Simulation summary

With HSE06, we obtain for the (110) surface of K5AuI4 in I4/mmm (13.9 Å film) an electron affinity of 1.80 eV.

Calculations on an atomically thin sheet of Sn3Ti2S6Se4 in C2/m, #12 (1 layer) with r²SCAN+D3(BJ) yield an electron affinity of 6.03 eV.